DFT results

Calculations on Dy₂O₂Te(102) [I4/mmm]/Ca₂Si(001) [Pnma] with r2SCAN+rVV10 yield a W_sep of 0.936 J/m^2, a closest atomic contact across the interface of 2.26 Å and an interface dipole Δ of -0.545 eV.
With r2SCAN+rVV10, we obtain for MgSiN₂(010) [Pna2₁]/Sr₂Sn(100) [Pnma] a W_sep of 0.964 J/m^2, a closest atomic contact across the interface of 2.46 Å and an interface dipole Δ of 0.461 eV.
Calculations on CaSe(100) [Fm3̄m]/Ca₂AsI(101̄4) [R3̄m] with r2SCAN+rVV10 yield a W_sep of 0.351 J/m^2, a closest atomic contact across the interface of 3.07 Å and an interface dipole Δ of -0.0539 eV.
Calculations on I41/amd TiO2(101) on P-6m2 GaSe(0001) with r2SCAN+rVV10 yield a W_sep of 0.262 J/m^2, a closest atomic contact across the interface of 3.05 Å and an interface dipole Δ of 0.0720 eV.
With r2SCAN+rVV10, we obtain for Y₃Ge₄(001) [Cmcm]/SrMg₂As₂(0001) [P3̄m1] (remark: this method failed a lab check: work of separation) a W_sep of 1.21 J/m^2.
With r2SCAN+rVV10, we obtain for P21/c La2SiO5(010) on F-43m DyNiSb(100) a W_sep of 0.985 J/m^2, a closest atomic contact across the interface of 1.91 Å and an interface dipole Δ of -1.05 eV.
With r2SCAN+rVV10, we obtain for F-43m GaSb(110) on I-43d Th3P4(110) a W_sep of 1.22 J/m^2, a closest atomic contact across the interface of 2.44 Å and an interface dipole Δ of 0.340 eV.
With r2SCAN+rVV10, we obtain for BaNiO₃(101̄0) [P6₃/mmc]/TiO₂(101) [P4₂/mnm] a W_sep of 0.625 J/m^2, a closest atomic contact across the interface of 2.35 Å and an interface dipole Δ of -2.37 eV.
With r2SCAN+rVV10, we obtain for In(101) [I4/mmm]/Sb(0001) [R3̄m] a W_sep of 0.553 J/m^2, a closest atomic contact across the interface of 3.05 Å and a work function difference (In minus Sb) of -0.233 eV.
Calculations on GaAs(110) [F4̄3m]/CaSe(100) [Fm3̄m] with r2SCAN+rVV10 yield a W_sep of 0.283 J/m^2, a closest atomic contact across the interface of 3.36 Å and an interface dipole Δ of 0.279 eV.
Calculations on ZnWO₄(010) [P2/c]/TeO₂(101) [P4₁2₁2] with r2SCAN+rVV10 yield a W_sep of 0.583 J/m^2, a closest atomic contact across the interface of 2.19 Å and an interface dipole Δ of 0.509 eV.
Calculations on In₄Se₃(010) [Pnnm]/ZnAl₂Te₄(100) [I4̄] with r2SCAN+rVV10 yield a W_sep of 0.115 J/m^2, a closest atomic contact across the interface of 3.22 Å and an interface dipole Δ of 0.829 eV.
With r2SCAN+rVV10, we obtain for AlWO₄(201̄) [C2/m]/CuInSe₂(101) [I4̄2d] a W_sep of 0.775 J/m^2, a closest atomic contact across the interface of 2.25 Å and an interface dipole Δ of 0.351 eV.
Calculations on IrSi(011) [Pnma]/Ca₂Ga₂O₅(010) [Ima2] with r2SCAN+rVV10 (remark: this method failed a lab check: work of separation) yield a W_sep of 2.00 J/m^2.
With r2SCAN+rVV10, we obtain for MoB(001) [I4₁/amd]/SrZn₂As₂(0001) [P3̄m1] (remark: this method failed a lab check: work of separation) a W_sep of 1.43 J/m^2.
With r2SCAN+rVV10, we obtain for I4/mcm V5Si3(100) on Fm-3m Cu(111) a W_sep of 3.46 J/m^2, a closest atomic contact across the interface of 2.32 Å and a work function difference (V₅Si₃ minus Cu) of -1.12 eV.
Calculations on NbN(100) [Fm3̄m]/BaSiN₂(010) [Cmce] with r2SCAN+rVV10 (remark: this method failed a lab check: work of separation) yield a W_sep of 0.632 J/m^2.
With r2SCAN+rVV10, we obtain for Ti₂GaC(0001) [P6₃/mmc]/WC(101̄1) [P6̄m2] a W_sep of 4.95 J/m^2, a closest atomic contact across the interface of 2.33 Å and a work function difference (Ti₂GaC minus WC) of 0.618 eV.
With r2SCAN+rVV10, we obtain for P-3m1 BaMg2P2(10-11) on P63mc BeO(10-10) a W_sep of 0.611 J/m^2, a closest atomic contact across the interface of 2.23 Å and an interface dipole Δ of -0.199 eV.
With r2SCAN+rVV10, we obtain for Im-3m Ta(110) on Pnma BaCu2Se2(100) (remark: this method failed a lab check: work of separation) a W_sep of 3.16 J/m^2.
Calculations on Pm-3m YbPd(110) on Pm-3n Mo3Ge(110) with r2SCAN+rVV10 yield a W_sep of 3.15 J/m^2, a closest atomic contact across the interface of 2.59 Å and a work function difference (YbPd minus Mo₃Ge) of -0.657 eV.
Calculations on CrB(010) [Cmcm]/TiSi₂(111) [Fddd], lattice match 2 with r2SCAN+rVV10 yield a W_sep of 4.02 J/m^2, a closest atomic contact across the interface of 2.05 Å and a work function difference (CrB minus TiSi₂) of -0.308 eV.
Calculations on La₂Zr₂O₇(110) [Fd3̄m]/LiI(110) [Fm3̄m] with r2SCAN+rVV10 yield a W_sep of 0.514 J/m^2, a closest atomic contact across the interface of 1.82 Å and an interface dipole Δ of -1.09 eV.
Calculations on the Ru(0001)–HfO₂(001) (tetragonal zirconia type) interface with r2SCAN+rVV10 (remark: this method failed a lab check: a work of adhesion's change between two substrates) yield a W_sep of 1.56 J/m^2, a work of adhesion (capped at twice the metal surface energy) of 1.56 J/m^2 and a contact angle (CA) of 121 °.
Calculations on LaOCl(001) [P4/nmm]/MoSe₂(0001) [P6₃/mmc] with r2SCAN+rVV10 yield a W_sep of 0.253 J/m^2, a closest atomic contact across the interface of 3.57 Å and an interface dipole Δ of 0.0108 eV.
Calculations on Pbcn FeAl3Si2(001) on P-4m2 CdZnTe2(001) [zincblende (100)], fit 3 with r2SCAN+rVV10 (remark: this method failed a lab check: work of separation) yield a W_sep of 1.38 J/m^2.
Calculations on Fm-3m Pd(100) on Fm-3m TaN(100) with r2SCAN+rVV10 yield a W_sep of 3.61 J/m^2, a closest atomic contact across the interface of 2.34 Å and a work function difference (Pd minus TaN) of 2.13 eV.
With r2SCAN+rVV10, we obtain for LaCu₂(101̄1) [P6/mmm]/TaN(100) [Fm3̄m], lattice match 2 a W_sep of 1.91 J/m^2, a closest atomic contact across the interface of 2.12 Å and a work function difference (LaCu₂ minus TaN) of -0.257 eV.
With r2SCAN+rVV10, we obtain for W(110) [Im3̄m]/TiAl₃(112) [I4/mmm], lattice match 4 a W_sep of 4.48 J/m^2, a closest atomic contact across the interface of 2.52 Å and a work function difference (W minus TiAl₃) of 0.628 eV.
With r2SCAN+rVV10, we obtain for P21/c LaTaO4(100) on Fd-3m Si(100), fit 3 a W_sep of 0.973 J/m^2, a closest atomic contact across the interface of 1.73 Å and an interface dipole Δ of -2.08 eV.
With r2SCAN+rVV10, we obtain for GeO₂(110) [P4₂/mnm]/YCuO₂(112̄2) [P6₃/mmc], lattice match 2 a W_sep of 1.72 J/m^2, a closest atomic contact across the interface of 1.79 Å and an interface dipole Δ of 1.36 eV.
With r2SCAN+rVV10, we obtain for Ag(111) [Fm3̄m]/BN(0001) [P6₃/mmc] (remark: this method failed a lab check: work of separation) a W_sep of 0.460 J/m^2.